Relaxed structures from a DFT study of an ordered monolayer of the phosphonic acid C11H26NO3P (R-PO(OH)2 → RPO3H* + H*, R = 11-aminoundecyl, H* on a surface anion) on bare rutile TiO2(110)

They can include metastable forms, forms that only their symmetry keeps from distorting, and reference structures, such as a clean host or a free molecule. Many lattices were held, and may come from another functional. Learned potentials proposed many of the starting structures, and made any amorphous part.

A slab (22 C, 56 H, 2 N, 32 O, 2 P and 12 Ti atoms), relaxed in rev-vdW-DF2 with the first 18 atoms held:
126
Lattice="4.7614 3.4867 0 -3.8299 5.23 0 0 0 48" pbc="T T F"
H -3.136 5.734 1
H -0.756 7.477 1
H -0.01 4.998 1.433
H 2.371 6.741 1.433
O -1.346 6.812 1.391
O 1.035 8.555 1.391
O -1.915 2.615 2.001
O 0.466 4.358 2.001
Ti 0 0 3.27
Ti 2.381 1.743 3.27
O 0.441 1.895 3.27
Ti -0.725 3.487 3.27
O 2.821 3.639 3.27
O -1.89 5.078 3.27
Ti 1.656 5.23 3.27
O 0.491 6.821 3.27
O -1.915 2.615 4.538
O 0.466 4.358 4.538
O 0.005 0.007 5.315
O -1.434 6.982 5.316
Ti -1.912 2.62 6.535
O -1.466 4.512 6.525
O 0.919 6.258 6.54
O 0.029 2.465 6.562
O 2.419 4.215 6.571
Ti 0.469 4.364 6.628
Ti -2.635 6.1 6.557
Ti -0.253 7.846 6.566
O -3.789 5.212 7.886
O -1.44 6.969 7.879
O -1.929 2.674 8.525
O 0.427 4.406 8.532
O 2.826 3.691 9.744
Ti -0.04 0.073 9.846
Ti 2.366 1.787 9.828
Ti -0.782 3.54 9.795
O 0.429 1.916 9.856
Ti 1.687 5.327 9.89
O 0.464 6.823 9.881
O -1.88 5.127 9.967
O -1.899 2.627 11.049
O 0.528 4.283 11.138
H 0.96 3.609 11.72
O 2.377 2.12 11.85
O 4.56 3.444 11.877
H -1.332 2.723 12.433
P -0.223 7.744 12.705
H -2.637 5.037 12.857
O 0.691 6.554 13.107
O -0.79 2.845 13.299
O -2.033 5.129 13.651
H 0.41 5.783 13.797
H 2.374 4.165 13.912
C 3.101 3.39 14.205
P -1.095 4.03 14.276
H 4.018 3.917 14.528
O 0.173 4.742 14.695
H 1.58 2.076 15.022
H 2.013 6.198 15.345
C 2.529 2.532 15.353
H -0.616 6.925 15.577
C -1.875 3.283 15.698
H -1.143 2.543 16.075
H 1.624 4.199 16.376
H -3.006 4.981 16.427
C 2.287 3.357 16.626
C -2.272 4.249 16.811
H 3.246 3.795 16.97
H -1.391 4.832 17.136
H 0.781 2 17.394
H 1.032 6.38 17.644
C 1.657 2.561 17.776
C 1.898 6.974 17.994
H 2.368 1.795 18.143
H 2.643 6.237 18.355
H 0.46 4.176 18.571
H 4.534 3.355 18.797
C 1.205 3.446 18.945
C 1.469 7.867 19.15
H 2.062 4.05 19.303
H -2.433 4.994 19.483
H -0.228 2.042 19.763
H 0.085 6.433 19.988
C 0.605 2.675 20.126
C 0.917 7.078 20.333
H 1.362 1.975 20.529
H 1.698 6.387 20.708
H -0.689 4.25 20.86
H 3.469 3.412 21.094
C 0.094 3.573 21.257
C 0.431 7.966 21.472
H 0.914 4.234 21.6
H -3.504 5.14 21.8
H -1.276 2.13 22.116
H -0.913 6.51 22.34
C -0.465 2.802 22.456
C -0.103 7.189 22.672
H 0.324 2.14 22.863
H 0.696 6.534 23.073
H -1.812 4.334 23.182
H 2.405 3.515 23.366
C -0.991 3.703 23.576
C 3.205 2.869 23.779
H -0.192 4.406 23.881
H 4.012 3.558 24.094
H 2.493 5.708 24.517
H 1.885 1.413 24.683
C -1.477 2.937 24.808
C 2.667 2.129 25.001
H -0.648 2.33 25.218
H -0.353 6.749 25.449
H -2.922 4.365 25.539
H 1.273 3.668 25.595
C -2.003 3.858 25.906
C 2.094 3.079 26.049
H -1.262 4.656 26.093
H 2.865 3.81 26.355
H 0.918 1.532 27.006
H 1.976 5.791 27.071
N -2.199 3.141 27.175
C 1.554 2.394 27.304
H 2.4 1.972 27.877
H -0.187 3.283 27.939
H -2.671 3.74 27.857
N 0.821 3.356 28.144
H 0.932 3.129 29.133

A slab (22 C, 56 H, 2 N, 32 O, 2 P and 12 Ti atoms), relaxed in rev-vdW-DF2 with the first 18 atoms held:
126
Lattice="4.7614 3.4867 0 -3.8299 5.23 0 0 0 48" pbc="T T F"
H -3.136 5.734 1
H -0.756 7.477 1
H -0.01 4.998 1.433
H 2.371 6.741 1.433
O -1.346 6.812 1.391
O 1.035 8.555 1.391
O -1.915 2.615 2.001
O 0.466 4.358 2.001
Ti 0 0 3.27
Ti 2.381 1.743 3.27
O 0.441 1.895 3.27
Ti -0.725 3.487 3.27
O 2.821 3.639 3.27
O -1.89 5.078 3.27
Ti 1.656 5.23 3.27
O 0.491 6.821 3.27
O -1.915 2.615 4.538
O 0.466 4.358 4.538
O -3.814 5.231 5.302
O -1.433 6.973 5.303
Ti -1.911 2.612 6.546
O -1.456 4.502 6.546
Ti -2.637 6.093 6.543
O 0.922 6.246 6.533
O 0.031 2.467 6.563
O 2.416 4.212 6.55
Ti 0.478 4.36 6.561
Ti -0.261 7.832 6.598
O -3.802 5.217 7.861
O -1.431 6.97 7.861
O 0.472 4.396 8.543
O 2.812 6.116 8.539
Ti -0.758 3.532 9.663
O 2.824 3.674 9.748
Ti -0.025 0.041 9.844
O 0.437 1.909 9.827
O 0.493 6.82 9.838
Ti 2.357 1.786 9.878
O -1.887 5.103 9.896
Ti 1.647 5.272 9.953
O -1.876 2.614 11.089
O 0.468 4.304 11.102
O 2.482 1.999 11.824
O 4.583 3.444 11.839
H 0.28 3.898 12.014
H -1.479 2.753 12.079
P -0.158 7.724 12.7
H -2.567 5.151 12.93
O -0.66 3.143 13.139
O 0.758 6.579 13.166
H 2.348 4.169 13.781
O -2.073 5.223 13.791
H 0.456 5.79 13.974
C 3.091 3.434 14.134
P -1.037 4.118 14.265
H 3.985 4.006 14.446
O 0.176 4.9 14.784
H 1.582 2.139 14.99
C 2.533 2.6 15.306
H 2.192 6.108 15.288
H -0.612 6.995 15.528
C -1.749 3.253 15.656
H -0.961 2.579 16.039
H -2.997 4.882 16.35
H 1.626 4.247 16.371
C 2.303 3.408 16.589
C -2.236 4.194 16.761
H 3.261 3.85 16.931
H -1.399 4.826 17.108
H 0.845 1.985 17.331
H 1.088 6.291 17.576
C 1.698 2.572 17.726
C 1.939 6.903 17.935
H 2.434 1.825 18.083
H 2.694 6.185 18.309
H 0.452 4.142 18.533
H 0.711 8.504 18.712
C 1.209 3.423 18.904
C 1.48 7.797 19.08
H 2.047 4.043 19.282
H -2.434 4.937 19.422
H -0.208 1.982 19.687
H 0.093 6.362 19.911
C 0.612 2.624 20.065
C 0.922 7.008 20.261
H 1.376 1.931 20.468
H 1.701 6.318 20.641
H -0.705 4.177 20.8
H 3.469 3.342 21.015
C 0.08 3.505 21.2
C 0.428 7.895 21.398
H 0.89 4.171 21.556
H -3.509 5.068 21.733
H -1.293 2.053 22.043
H -0.923 6.438 22.254
C -0.484 2.724 22.39
C -0.115 7.116 22.593
H 0.304 2.061 22.797
H 0.681 6.458 22.996
H -1.834 4.254 23.115
H 2.391 3.441 23.288
C -1.015 3.622 23.511
C 3.189 2.793 23.701
H -0.216 4.324 23.821
H 3.995 3.479 24.024
H 2.466 5.625 24.445
H -1.969 6.565 24.591
C -1.505 2.854 24.74
C 2.644 2.046 24.917
H -0.678 2.247 25.153
H -0.38 6.659 25.363
H 1.258 3.59 25.519
H -2.956 4.278 25.467
C -2.037 3.773 25.837
C 2.071 2.989 25.972
H -1.298 4.572 26.028
H 2.845 3.71 26.292
H 0.872 1.443 26.9
H 1.942 5.702 26.996
N 2.525 6.54 27.104
C 1.515 2.293 27.215
H 2.352 1.855 27.787
H 2.049 7.137 27.785
H -0.225 3.183 27.859
N 0.785 3.252 28.062
H 0.897 3.018 29.049

A slab (22 C, 56 H, 2 N, 32 O, 2 P and 12 Ti atoms), relaxed in rev-vdW-DF2 with the first 18 atoms held:
126
Lattice="4.7614 3.4867 0 -3.8299 5.23 0 0 0 48" pbc="T T F"
H -3.136 5.734 1
H -0.756 7.477 1
H -0.01 4.998 1.433
H 2.371 6.741 1.433
O -1.346 6.812 1.391
O 1.035 8.555 1.391
O -1.915 2.615 2.001
O 0.466 4.358 2.001
Ti 0 0 3.27
Ti 2.381 1.743 3.27
O 0.441 1.895 3.27
Ti -0.725 3.487 3.27
O 2.821 3.639 3.27
O -1.89 5.078 3.27
Ti 1.656 5.23 3.27
O 0.491 6.821 3.27
O -1.915 2.615 4.538
O 0.466 4.358 4.538
O -3.794 5.193 5.312
O -1.407 6.946 5.314
O 0.048 2.44 6.502
Ti -1.882 2.59 6.542
O 2.434 4.188 6.519
Ti -2.61 6.08 6.543
Ti 0.501 4.331 6.646
O -1.454 4.487 6.585
O 0.938 6.236 6.596
Ti -0.217 7.83 6.56
O 0.004 0.027 7.883
O -1.446 6.971 7.868
O -1.813 2.525 8.534
O 0.538 4.249 8.536
O 0.569 6.761 9.683
Ti -0.647 3.363 9.827
O -1.844 5.017 9.81
Ti -3.736 5.125 9.847
Ti -1.376 6.896 9.775
O 2.848 3.566 9.932
Ti 1.805 5.2 9.9
O 0.522 1.841 9.994
O -1.895 2.638 11.074
O 0.428 4.435 11.139
H -0.098 5.133 11.621
O -1.011 6.687 11.807
O 0.915 8.373 11.868
H -1.75 3.636 12.487
P -0.255 7.748 12.64
O 2.469 3.584 13.017
H 1.088 2.705 13.211
O -1.401 4.001 13.362
O 0.352 2.114 13.569
H 2.698 4.336 13.734
H 0.984 6.206 13.969
C 0.216 6.962 14.194
P -0.815 2.872 14.297
H -0.706 6.414 14.47
O 2.921 5.33 14.714
H -3.174 4.924 15.044
H 0.664 4.417 15.312
C 0.672 7.872 15.348
H 3.742 3.416 15.54
C -0.138 3.762 15.693
H -0.926 4.414 16.106
H 1.14 2.12 16.315
H 1.642 6.273 16.437
C 0.925 7.086 16.641
C 0.412 2.819 16.768
H -0.017 6.594 16.958
H -0.408 2.196 17.169
H 1.948 4.153 17.493
H -2.436 5.045 17.453
C 1.455 7.938 17.799
C 1.08 3.597 17.899
H 4.523 3.451 18.104
H 0.377 4.365 18.276
H 2.236 1.949 18.697
H 2.585 6.317 18.672
C 1.874 7.096 19.008
C 1.527 2.717 19.061
H 0.991 6.547 19.394
H 0.653 2.161 19.455
H 3.067 4.041 19.81
H -1.354 4.935 19.766
C -2.248 4.404 20.149
C 2.172 3.511 20.194
H 1.474 4.303 20.529
H -2.945 5.194 20.488
H -1.177 2.723 20.995
H -0.594 7.064 21.052
C -1.846 3.534 21.344
C 2.565 2.648 21.389
H 2.015 6.517 21.746
H 1.66 2.147 21.786
H 4.169 3.897 22.133
H -0.231 4.778 22.07
C 3.241 3.427 22.514
C -1.152 4.306 22.469
H 2.587 4.262 22.829
H -1.799 5.141 22.797
H -0.187 2.575 23.338
H 0.361 6.929 23.398
C -0.788 3.44 23.678
C -0.263 7.784 23.722
H 2.628 2.11 24.107
H -1.715 3.013 24.113
H 0.918 4.603 24.326
H -3.335 5.405 24.499
C -0.013 4.191 24.764
C 4.277 3.289 24.857
H 3.698 4.191 25.132
H -0.6 5.062 25.109
H 0.84 2.391 25.603
H 1.191 6.713 25.793
C 0.356 3.314 25.969
C 0.649 7.63 26.082
H -0.57 2.989 26.482
H 2.126 4.199 26.548
H -0.341 7.301 26.457
H -2.328 5.045 26.903
N 1.242 3.907 26.975
C -3.357 4.805 27.228
H 0.844 4.754 27.391
H -0.008 0.54 27.491
N 1.493 7.354 28.36
H 0.581 7.283 28.819
H -2.616 4.211 29.068

A slab (22 C, 58 H, 2 N, 45 O, 2 P and 18 Ti atoms), relaxed in rev-vdW-DF2 with the first 27 atoms held:
147
Lattice="-8.5913 1.7433 0 1.4492 -6.9734 0 0 0 48" pbc="T T F"
H -6.449 -4.726 1
H -4.068 -2.983 1
H -1.687 -1.239 1
H -3.322 -5.462 1.433
H -0.941 -3.719 1.433
O -4.658 -3.648 1.391
O -2.277 -1.905 1.391
H -7.152 -0.232 1.433
O -8.488 1.582 1.391
O -0.466 -4.358 2.001
O -6.676 -0.872 2.001
O -4.296 0.872 2.001
O -5.202 -5.382 3.27
Ti -1.656 -5.23 3.27
O -2.821 -3.639 3.27
Ti -4.761 -3.487 3.27
Ti 0.725 -3.487 3.27
O -6.701 -3.335 3.27
O -0.441 -1.895 3.27
Ti -2.381 -1.743 3.27
O -4.321 -1.591 3.27
Ti -5.486 0 3.27
Ti 0 0 3.27
O -1.94 0.152 3.27
O -0.466 -4.358 4.538
O -6.676 -0.872 4.538
O -4.296 0.872 4.538
O -4.73 -3.51 5.316
O -2.353 -1.769 5.31
O -8.559 1.721 5.313
O -0.892 -6.278 6.525
O -7.09 -2.783 6.517
Ti -3.537 -2.639 6.541
O -4.71 -1.04 6.531
Ti -1.151 -0.882 6.529
Ti -5.917 -4.364 6.566
Ti -0.429 -4.378 6.619
O -2.384 -4.222 6.577
O -0.003 -2.478 6.581
Ti -6.644 -0.888 6.624
Ti -4.27 0.848 6.571
O -6.219 1.007 6.572
O -7.14 -5.218 7.878
O -4.761 -3.49 7.885
O -2.366 -1.747 7.861
O -0.38 -4.439 8.53
O -6.612 -0.937 8.545
O -4.272 0.831 8.53
Ti -1.621 -5.312 9.766
O -2.778 -3.684 9.78
Ti -4.715 -3.527 9.834
O -0.375 -1.936 9.766
Ti -2.334 -1.829 9.761
Ti -8.555 1.691 9.803
O -5.191 -5.43 9.859
Ti -7.734 -1.733 9.885
O -4.257 -1.639 9.928
O -1.923 0.102 9.879
O -6.678 -3.387 9.957
Ti -5.411 0.001 9.988
O -2.77 -6.115 11.085
O -0.5 -4.303 11.136
O -6.63 -0.896 11.123
H -1.016 -3.634 11.649
O -4.595 -3.64 11.815
O -2.051 -1.953 11.859
O -0.218 -0.184 11.919
H -3.23 0.509 12.268
H -5.804 -1.208 12.445
P -1.452 -0.784 12.663
H -6.778 -4.391 12.831
O -2.539 0.305 12.992
P -5.042 -3.103 13.162
O -5.198 -1.54 13.203
O -6.416 -3.741 13.555
H -3.674 -5.616 13.909
H -0.326 -3.312 13.973
H -2.867 -3.199 14.015
H -7.588 -0.404 13.965
C -0.94 -1.247 14.326
C -3.843 -3.505 14.426
C 0.055 -2.399 14.471
C -3.817 -4.991 14.81
H -0.527 -0.32 14.766
H -1.871 -1.459 14.88
H -4.791 -5.275 15.249
H -1.722 -5.035 15.335
H -4.055 -2.875 15.308
H -4.001 -0.416 15.498
H 0.858 -4.762 15.606
H -6.364 -1.915 15.702
C -2.694 -5.261 15.813
C 0.313 -2.705 15.953
C -7.341 -2.147 16.163
C -4.118 0.282 16.348
H -7.862 -0.059 16.444
H -0.655 -2.908 16.453
H -2.796 -4.56 16.666
H -5.094 0.045 16.815
H -2.023 0.29 16.902
H -6.623 -4.594 17.187
H -2.852 -2.082 17.156
H -5.226 -3.516 17.31
C -3.002 0.067 17.372
C -7.13 -2.539 17.625
C -6.206 -3.749 17.772
C -2.974 -1.338 17.969
H 0.483 -4.509 18.094
H -1.668 -6.169 18.191
H -6.708 -1.682 18.187
H -3.954 -1.558 18.436
H -0.882 -1.351 18.532
H -6.919 0.728 18.74
H -1.782 -3.695 18.78
H -4.079 -5.156 18.851
C -1.866 -1.547 19.002
C -5.983 -4.198 19.216
C -5.049 -5.403 19.325
C -1.879 -2.954 19.598
H -6.958 -4.448 19.678
H -5.561 -3.359 19.806
H -1.969 -0.802 19.815
H -2.864 -3.136 20.07
H 0.213 -3.032 20.16
H -5.679 -0.923 20.263
H -0.801 -5.356 20.367
H -4.326 0.212 20.367
C -0.776 -3.204 20.628
C -5.285 -0.069 20.844
C -6.251 1.113 20.763
C -0.833 -4.622 21.195
H -7.218 0.841 21.23
H -4.401 -5.008 21.347
H -0.861 -2.463 21.447
H -7.327 -3.142 21.639
H -1.806 -4.772 21.703
H -3.088 -1.237 21.998
C 0.297 -4.951 22.164
N -4.003 -1.614 22.269
C -5.005 -0.538 22.267
N 0.154 -6.33 22.67
H -5.935 -0.934 22.714
H -4.71 0.344 22.882
H 0.321 -4.189 22.974
H 0.998 -6.62 23.171
H -3.891 -2.006 23.208
H -0.618 -6.381 23.34

A slab (22 C, 58 H, 2 N, 45 O, 2 P and 18 Ti atoms), relaxed in rev-vdW-DF2 with the first 27 atoms held:
147
Lattice="-8.5913 1.7433 0 1.4492 -6.9734 0 0 0 48" pbc="T T F"
H -6.449 -4.726 1
H -4.068 -2.983 1
H -1.687 -1.239 1
H -3.322 -5.462 1.433
H -0.941 -3.719 1.433
O -4.658 -3.648 1.391
O -2.277 -1.905 1.391
H -7.152 -0.232 1.433
O -8.488 1.582 1.391
O -0.466 -4.358 2.001
O -6.676 -0.872 2.001
O -4.296 0.872 2.001
O -5.202 -5.382 3.27
Ti -1.656 -5.23 3.27
O -2.821 -3.639 3.27
Ti -4.761 -3.487 3.27
Ti 0.725 -3.487 3.27
O -6.701 -3.335 3.27
O -0.441 -1.895 3.27
Ti -2.381 -1.743 3.27
O -4.321 -1.591 3.27
Ti -5.486 0 3.27
Ti 0 0 3.27
O -1.94 0.152 3.27
O -0.466 -4.358 4.538
O -6.676 -0.872 4.538
O -4.296 0.872 4.538
O -4.738 -3.502 5.308
O -2.353 -1.764 5.304
O -8.56 1.724 5.306
O -0.889 -6.267 6.53
O -7.102 -2.777 6.537
O -4.717 -1.035 6.53
Ti -6.651 -0.876 6.546
Ti -1.158 -0.881 6.522
Ti -5.925 -4.357 6.591
Ti -0.454 -4.379 6.569
O -2.387 -4.226 6.565
Ti -3.559 -2.639 6.554
O -0.004 -2.479 6.569
Ti -4.271 0.851 6.633
O -6.212 1.009 6.57
O -7.14 -5.222 7.862
O -4.743 -3.491 7.864
O -2.365 -1.749 7.863
O -0.467 -4.413 8.534
O -6.609 -0.893 8.519
O -4.238 0.814 8.57
Ti -7.855 -1.761 9.647
O -5.175 -5.429 9.8
O -2.798 -3.702 9.826
O -6.669 -3.346 9.796
O -0.376 -1.908 9.776
Ti -2.328 -1.8 9.779
Ti -8.558 1.732 9.819
Ti -4.714 -3.496 9.879
O -4.273 -1.632 9.897
Ti -5.463 0.002 9.907
O -1.905 0.11 9.92
Ti -1.666 -5.311 9.977
O -0.397 -4.358 11.108
O -6.674 -0.916 11.091
O -4.283 0.825 11.136
O -2.218 -1.943 11.754
O -6.974 -5.085 11.883
H 0.177 -4.53 11.926
O -4.868 -3.651 11.85
H -6.655 -1.532 11.914
H -4.239 -0.144 12.406
P -6.168 -3.961 12.65
O -7.045 -2.721 12.858
H -0.951 -0.187 12.892
P -2.673 -1.464 13.117
O -4.119 -0.856 13.128
O -1.675 -0.351 13.612
H -3.061 -3.678 13.698
H -6.864 0.283 13.783
H -3.952 -5.719 13.98
H -0.524 -3.156 14.085
C -5.79 -4.61 14.291
C -2.678 -2.818 14.277
C -6.409 1.083 14.396
H -6.781 -4.754 14.76
H -5.313 -3.78 14.841
H -1.425 -5.284 14.875
C -1.298 -3.127 14.873
H -3.405 -2.596 15.074
H -5.683 -1.403 15.404
C -1.323 -4.465 15.613
H -1.014 -2.314 15.566
H -4.345 -0.279 15.668
H 0.824 -4.604 15.85
C -6.292 0.619 15.854
C -5.344 -0.565 16.044
H -7.3 0.358 16.234
H -2.222 -4.51 16.26
H -1.538 0.109 16.375
H -4.492 -5.507 16.478
C -0.086 -4.706 16.473
H -4.511 -3.027 17.016
C -0.107 -6.075 17.153
H -0.021 -3.914 17.247
H -3.214 -1.838 17.249
C -5.209 -1.038 17.492
H -6.581 -4.417 17.604
C -4.193 -2.172 17.646
H -1.068 -6.198 17.691
H -6.194 -1.37 17.874
H -0.398 -1.48 18.03
C 1.045 -6.292 18.132
H -4.902 -0.185 18.13
H -3.37 -4.667 18.563
H -2.037 -3.519 18.77
C -0.434 -0.69 18.807
H 1.014 -5.503 18.91
C -4.005 -2.665 19.08
C -3.015 -3.825 19.192
H -1.393 -0.817 19.345
H -6.913 1.035 19.267
H -4.983 -2.983 19.486
H -7.819 -1.306 19.625
H -3.662 -1.828 19.718
C -7.873 0.851 19.788
H -0.947 -5.368 20.231
H -3.838 0.586 20.152
C -7.84 -0.538 20.424
C -2.814 -4.321 20.624
H -7.947 1.612 20.59
C -1.922 -5.557 20.717
H -5.704 -0.503 20.762
H -0.184 -2.445 20.992
H -3.803 -4.555 21.067
H -6.431 -2.86 21.096
H -2.391 -3.501 21.237
C -6.625 -0.725 21.332
C -6.493 -2.125 21.917
H -3.209 -1.094 22.082
C -1.68 -6.017 22.154
N -2.488 -0.367 22.192
H -6.665 0.014 22.157
H -7.408 -2.378 22.495
H -2.648 -5.99 22.704
H -1.017 -5.291 22.657
N -5.253 -2.237 22.707
H -5.075 -3.209 22.97
H -2.066 -0.53 23.11
H -5.341 -1.706 23.578

A slab (22 C, 58 H, 2 N, 45 O, 2 P and 18 Ti atoms), relaxed in rev-vdW-DF2 with the first 27 atoms held:
147
Lattice="7.142 5.2301 0 -3.8299 5.23 0 0 0 48" pbc="T T F"
H -3.136 5.734 1
H -0.756 7.477 1
H 1.625 9.221 1
H -0.01 4.998 1.433
H 2.371 6.741 1.433
O -1.346 6.812 1.391
H 4.751 8.485 1.433
O 1.035 8.555 1.391
O 3.415 10.299 1.391
O -1.915 2.615 2.001
O 0.466 4.358 2.001
O 2.846 6.102 2.001
Ti 0 0 3.27
Ti 2.381 1.743 3.27
O 0.441 1.895 3.27
Ti -0.725 3.487 3.27
Ti 4.761 3.487 3.27
O 2.821 3.639 3.27
O -1.89 5.078 3.27
Ti 1.656 5.23 3.27
O 5.202 5.382 3.27
O 0.491 6.821 3.27
Ti 4.037 6.973 3.27
O 2.871 8.565 3.27
O -1.915 2.615 4.538
O 0.466 4.358 4.538
O 2.846 6.102 4.538
O -3.795 5.208 5.306
O -1.411 6.954 5.32
O 0.959 8.684 5.314
O 0.054 2.445 6.524
O 2.423 4.185 6.514
O 4.809 5.929 6.52
Ti 2.149 9.57 6.507
Ti -1.89 2.592 6.625
Ti 0.49 4.339 6.584
O -1.448 4.496 6.568
Ti -2.597 6.095 6.555
Ti 2.87 6.075 6.583
O 0.929 6.24 6.581
Ti -0.242 7.823 6.585
O 3.301 7.976 6.583
O 4.75 3.517 7.882
O -3.806 5.221 7.851
O -1.433 6.97 7.9
O -1.843 2.554 8.527
O 0.525 4.298 8.537
O 2.887 6.003 8.527
Ti -3.749 5.152 9.745
O 2.894 8.496 9.73
Ti -0.592 3.44 9.79
O -1.838 5.013 9.79
Ti 3.993 6.877 9.801
Ti 0.955 8.717 9.795
O 0.465 1.822 9.943
O 5.296 5.393 9.886
O 0.549 6.814 9.881
Ti -1.371 6.887 9.888
O 2.858 3.567 9.969
Ti 1.711 5.199 10.017
O 0.465 4.324 11.09
O 2.908 6.087 11.071
O 5.2 7.874 11.189
H 4.671 8.603 11.614
O 3.482 9.986 11.845
O 4.999 3.674 11.874
O -1.424 6.726 11.872
H 0.666 3.625 12.347
H 5.389 6.72 12.278
P 6.006 4.587 12.643
H 3.961 3.245 12.88
O 5.408 5.995 13.001
P 2.095 2.147 13.214
O 0.812 3.034 13.198
H 2.361 7.023 13.541
O 3.34 2.99 13.664
H -1.42 4.323 13.854
H 3.915 7.572 14.172
C 2.826 7.629 14.34
C 2.357 9.084 14.27
H 0.722 0.803 14.552
H -0.106 5.255 14.574
C -2.036 6.269 14.582
H 5.178 3.948 14.709
C -1.178 5.009 14.684
H 3.009 9.734 14.872
H 2.783 4.967 15.16
H -0.952 2.317 15.395
H 1.942 1.675 15.475
C 2.483 7.04 15.711
H 1.38 6.987 15.81
H 4.194 5.742 15.891
C -1.425 4.327 16.033
C 3.091 5.664 15.962
C -0.704 2.998 16.231
H 0.389 3.164 16.181
H -2.511 4.162 16.166
H 2.823 7.736 16.504
H 3.121 3.02 16.837
H -1.135 5.024 16.844
H 6.516 5.536 16.988
C 2.712 5.087 17.325
H 1.611 4.967 17.383
C -1.069 2.344 17.564
C 3.386 3.751 17.628
H 4.485 3.872 17.562
H 4.976 7.429 17.609
C -0.378 1.006 17.812
H 0.721 1.145 17.775
H 2.976 5.816 18.118
H -0.823 3.034 18.394
H -0.4 6.356 18.455
H 2.953 8.775 18.596
C 3.019 3.172 18.994
H 1.92 3.054 19.065
H 5.285 5.475 19.192
C 6.384 5.606 19.151
H 0.959 7.173 19.225
H -2.809 4.389 19.305
C -0.141 7.058 19.272
C 3.236 9.491 19.394
H 3.294 3.898 19.787
H -0.128 4.425 19.892
H -0.498 1.076 19.968
H 3.355 6.807 20.308
H -1.646 6.347 20.646
C -0.541 6.423 20.604
C 0.072 5.035 20.792
H 4.761 7.748 20.815
H 1.831 8.707 20.85
C 2.922 8.885 20.761
H 1.175 5.113 20.866
C 3.688 7.587 21.02
H -0.248 7.09 21.44
H 3.179 9.624 21.545
H -1.576 4.258 21.932
N -0.017 2.872 21.979
C -0.474 4.266 21.995
H 4.617 5.35 22.042
H 0.939 2.782 22.332
C 3.541 7.07 22.448
H -0.629 2.252 22.522
H 2.513 6.674 22.595
N 4.599 6.089 22.751
H -0.227 4.812 22.932
H 3.66 7.913 23.155
H 4.433 5.633 23.651

A slab (11 C, 30 H, 1 N, 29 O, 1 P and 12 Ti atoms), relaxed in rev-vdW-DF2 with the first 18 atoms held:
84
Lattice="4.7614 3.4867 0 -3.8299 5.23 0 0 0 48" pbc="T T F"
H -3.136 5.734 1
H -0.756 7.477 1
H -0.01 4.998 1.433
H 2.371 6.741 1.433
O -1.346 6.812 1.391
O 1.035 8.555 1.391
O -1.915 2.615 2.001
O 0.466 4.358 2.001
Ti 0 0 3.27
Ti 2.381 1.743 3.27
O 0.441 1.895 3.27
Ti -0.725 3.487 3.27
O 2.821 3.639 3.27
O -1.89 5.078 3.27
Ti 1.656 5.23 3.27
O 0.491 6.821 3.27
O -1.915 2.615 4.538
O 0.466 4.358 4.538
O -3.797 5.214 5.316
O -1.425 6.945 5.313
O 0.044 2.446 6.545
O 2.43 4.194 6.518
Ti 0.491 4.341 6.526
O -1.441 4.504 6.588
Ti -2.62 6.085 6.551
O 0.917 6.23 6.566
Ti -0.253 7.822 6.558
Ti -1.9 2.597 6.668
O 2.382 1.781 7.887
O 0.953 8.678 7.87
O 0.566 4.311 8.53
O 2.864 6.046 8.55
O -1.808 5.057 9.736
Ti -0.613 3.48 9.768
Ti -3.754 5.162 9.779
O 0.408 1.824 9.863
O 0.51 6.766 9.892
Ti -1.392 6.942 9.861
O 2.91 3.628 9.965
Ti 1.663 5.115 9.953
O 0.479 4.293 11.043
O -1.908 2.685 11.234
H -2.427 3.427 11.653
O 2.171 1.65 11.828
O -3.393 4.997 11.84
H -0.779 2.151 12.398
P 1.065 0.938 12.64
O -0.086 1.92 13.098
H -0.342 4.624 13.175
H 0.013 6.221 13.816
C -0.527 5.282 14.04
C -2.025 5.591 14.174
H 1.755 3.749 14.32
H -2.594 4.697 14.488
H -2.204 6.366 14.939
H 2.082 5.314 15.069
C 1.538 4.36 15.218
C 0.035 4.628 15.299
H -0.492 3.67 15.473
H -0.043 7.956 15.552
H -0.178 5.263 16.182
H 4.119 4.305 16.27
C 3.562 3.36 16.432
C 2.066 3.662 16.471
H 1.507 2.716 16.622
H 1.984 6.994 16.8
H 1.842 4.279 17.363
H -2.472 5.095 17.508
C -3.017 4.143 17.675
C 0.243 7.908 17.702
H -0.301 6.953 17.848
H -0.752 2.606 17.978
H 3.82 3.302 18.581
H -0.437 4.172 18.739
C -0.978 3.217 18.875
C -2.483 3.472 18.94
H 1.745 6.002 19.104
H 1.271 1.797 19.169
H -2.715 4.107 19.817
N 1.037 2.361 19.992
C -0.422 2.512 20.106
H -0.963 1.551 20.246
H 1.418 1.867 20.802
H -0.626 3.124 21.003
